Computed values

Calculations on the 119Sn Mössbauer effect in BaNdSn₂S₆ (Pmc2₁) with r2SCAN meta-GGA yield a ⟨δ⟩ relative to CaSnO₃ or SnO₂ of 1.90 mm/s.
With r2SCAN meta-GGA, we obtain for the 119Sn Mössbauer effect in La₂Ni₄AuSn₃ (P4̄m2) a ⟨δ⟩ relative to CaSnO₃ or SnO₂ of 1.72 mm/s.
Calculations on the 119Sn Mössbauer effect in K₂Sn₃Br₈ (C2/m) with r²SCAN+rVV10 yield a ⟨δ⟩ relative to CaSnO₃ or SnO₂ of 4.23 mm/s.
Calculations on the 119Sn Mössbauer spectrum of BaNiSn3 (I4mm) with r2SCAN meta-GGA yield a ⟨δ⟩ relative to CaSnO₃ or SnO₂ of 2.21 mm/s.
Calculations on the 119Sn Mössbauer spectrum of Sr2CaZn3Sn4 (P-4m2) with r2SCAN meta-GGA yield a ⟨δ⟩ relative to CaSnO₃ or SnO₂ of 2.09 mm/s.
With r2SCAN meta-GGA, we obtain for the 119Sn Mössbauer spectrum of La4AgSn8 (Pmm2) a ⟨δ⟩ relative to CaSnO₃ or SnO₂ of 2.15 mm/s.
Calculations on the 119Sn Mössbauer effect in Mg₄GaSn₃ (Pmm2) with r2SCAN meta-GGA yield a ⟨δ⟩ relative to CaSnO₃ or SnO₂ of 2.15 mm/s.
Calculations on the 119Sn Mössbauer effect in Sn₅PTe₄ (Imm2) with r²SCAN+rVV10 yield a ⟨δ⟩ relative to CaSnO₃ or SnO₂ of 3.21 mm/s.
Calculations on the 119Sn Mössbauer effect in Nb₁₂AlSn₃ (Pmmm) with r2SCAN meta-GGA yield a ⟨δ⟩ relative to CaSnO₃ or SnO₂ of 1.41 mm/s.
With r2SCAN meta-GGA, we obtain for the 119Sn Mössbauer effect in La₂Rh₄Sn₃Ge (P4̄m2) a ⟨δ⟩ relative to CaSnO₃ or SnO₂ of 1.69 mm/s.
Calculations on the 119Sn Mössbauer spectrum of Sr4Sn5Ge2 (P2/m) with r2SCAN meta-GGA yield a ⟨δ⟩ relative to CaSnO₃ or SnO₂ of 2.31 mm/s.
Calculations on the 119Sn Mössbauer effect in Pd₂Sn₄Sb (R3̄m) with r2SCAN meta-GGA yield a ⟨δ⟩ relative to CaSnO₃ or SnO₂ of 2.33 mm/s.